Calculated properties

At the GGA-PBEsol level, vacancy-ordered double perovskite Cl6Cs2Sn ((001) biaxial strain, ε = -1%) shows a ΔE vs. the undeformed cell of 0.510 meV per atom and a mean in-plane stress (negative in compression) of -0.197 GPa. According to SevenNet-l3i5 (machine-learned potential), MgSe2Zn (space group P3m1, #156) ((0001) biaxial strain, ε = -0.5%) has a ΔE vs. the undeformed cell of 0.341 meV per atom and a mean in-plane stress (negative in compression) of -0.429 GPa. At the MACE-MPA-0 (machine-learned potential) level, BaCu2Se2 (space group I4/mmm, #139) ((001) biaxial strain, ε = -1.5%) shows a ΔE vs. the undeformed cell of 2.509 meV per atom and a mean in-plane stress (negative in compression) of -1.239 GPa. According to GFN1-xTB (tight binding), zinc-blende BP (uniaxially strained by +1.5% along [111], zero transverse strain) has a ΔE vs. the undeformed cell of 3.075 meV per atom and a uniaxial stress σ (positive in tension) of 5.407 GPa. At the PET-OMAD-S (machine-learned potential) level, wurtzite GaN ((0001) biaxial strain, ε = +1.5%) shows a ΔE vs. the undeformed cell of 6.418 meV per atom and a mean in-plane stress (negative in compression) of 5.806 GPa. At the LAK level, CuAu-ordered InGaP2 (space group P-4m2) (-1.5% biaxial strain in the (001) plane) shows a ΔE vs. the undeformed cell of 4.006 meV per atom and a mean in-plane stress (negative in compression) of -1.940 GPa. At the DFT-LDA level, C (space group R-3m, #166) ((0001) biaxial strain, ε = -1.5%) shows a ΔE vs. the undeformed cell of 16.56 meV per atom and a mean in-plane stress (negative in compression) of -20.48 GPa. According to PBEsol+D3(BJ), rock-salt SrO (space group Fm-3m) (-1% biaxial strain in the (111) plane) has a ΔE vs. the undeformed cell of 2.037 meV per atom and a mean in-plane stress (negative in compression) of -1.939 GPa.